DFT results

Crystal  Symmetry  System  Method  Remark  Result
ScGeTe3  P21/m  sheet, 1 layer  DFT (LDA)  doubtful: it includes the strain energy of another functional's geometry  ΔHf -0.5 eV atom⁻¹
Ga16RhSe15  P3m1  -  HSE06+D3(BJ)  -  calculated maximum bandgap in the neighbourhood of the Fermi energy 1.296 eV; calculated occupied-unoccupied gap 0.000 eV
CsRbTl2I4  P2/m  neutral Cs antisite on the Rb site (Cs_Rb), 32-atom simulation cell, with respect to the elemental phases  DFT-PBEsol  -  formation enthalpy -0.1 eV
Ca2Ir4ZnGa3  P-4m2  neutral missing Ga atom (v_Ga) (4-fold site), 30-atom simulation cell, with respect to the elemental phases  DFT (LDA)  doubtful: it includes the strain energy of another functional's geometry  formation enthalpy 3.0 eV
Rb4PbBr6  R-3c  neutral missing Br atom (v_Br), 44-atom simulation cell, with respect to the elemental phases  DFT (LDA)  doubtful: it includes the strain energy of another functional's geometry  formation enthalpy 3.7 eV
Mg2Ag3In  Cmmm  -  DFT (LDA)  doubtful: it includes the strain energy of another functional's geometry  ΔHf -0.2 eV atom⁻¹
Zr5Ti4Ir4  I4/m  (101) surface, 7.9 Å film  DFT-r2SCAN  -  surface energy per unit area 1.9 J m⁻²
TiPt2S3Se3  Cm  neutral Se antisite on the Pt site (Se_Pt) (next to 3 S and 3 Se), 27-atom simulation cell, with respect to the elemental phases  rVV10  -  formation enthalpy 1.7 eV